- SnVTi in I4/mmm: DFT-r2SCAN volume dependence of the magnetic moment, ∂ln m/∂ln V 3.01, B 104 GPa
- IrCoFeV in Pmmm: DFT-r2SCAN volume dependence of the magnetic moment, ∂ln m/∂ln V 1.73, B 206 GPa
- VMnCuS4 in Imma: DFT-r2SCAN volume dependence of the magnetic moment, ∂ln m/∂ln V 0.79, B 92.9 GPa
- SnCe2Rb3S6 in C2/m: r²SCAN+rVV10 volume dependence of the magnetic moment, ∂ln m/∂ln V 0.27, B 42.8 GPa